| Formula | System | Theory | Remark | Result |
|---|---|---|---|---|
| Ru(0001)-p(2×2)-O (θ = 1/4, hcp sites) | surface Ru atom (bonded to O and 9 Ru, and to In of the adsorbate; 1.2 Å below the adsorbate-free surface's top heavy atom; one of 3 alike) beside reacted InMe3 (split into CH3In (on Ru) and 2 × CH3 (on Ru)), coverage 0.99 per nm² | PBEsol ΔSCF on r2SCAN+rVV10 geometries | its lab check passed, but had no case like this; other products may be lower | binding energy of the Ru 3d5/2 photoemission line (zero at the Fermi level, calibrated using one measured line) 279.90 eV; binding energy offset of the ruthenium 3d5/2 photoemission peak from the substrate's own peak -0.09 eV |
| pristine RuAl (110) facet | surface Ru atom (bonded to 6 Al and 4 Ru, and to C and O of the adsorbate; 0.1 Å above the adsorbate-free surface's top heavy atom) beside intact adsorbed HCOOH, coverage 1.00 per nm² | RPBE ΔSCF on r2SCAN+rVV10 geometries | its lab check passed, but had no case like this; its calibration, in a metal, may not carry over; at best metastable, as a reacted form is lower | binding energy of the Ru 3d5/2 photoemission line (zero at the Fermi level, calibrated using one measured line) 279.18 eV |